Task: estimate the DFT-PBEsol result for tetragonal HgPb$_3$Te$_4$ [P4/mmm].
Answer: B$_0$ 46 GPa

Q: What does DFT-HSE06 give for trigonal SnMg$_2$Te$_3$ [P$\bar{3}$m1]?
A: The B$_0$ is 48 GPa.

Task: estimate the PET-MAD-S 1.6 (machine-learned potential) result for Ba2OPo [P4/nmm].
Answer: B$_0$ 40 GPa

Task: estimate the SevenNet-l3i5 (machine-learned potential) result for orthorhombic SnHgCu$_2$Te$_4$ [Ama2].
Answer: B$_0$ 41 GPa

Task: estimate the PET-OMat-S (machine-learned potential) result for trigonal Al$_2$Co$_8$TaW [P3m1].
Answer: B$_0$ 194 GPa

Q: What does SevenNet-l3i5 (machine-learned potential) give for Nb4MoSi3 [I4/mcm]?
A: The B$_0$ is 188 GPa.

Task: estimate the SevenNet-0 (machine-learned potential) result for hexagonal BiLiCa [P6$_3$/mmc].
Answer: B$_0$ 24 GPa

Task: estimate the MACE-MPA-0 (machine-learned potential) result for ScMnSnN [P-6m2].
Answer: B$_0$ 76 GPa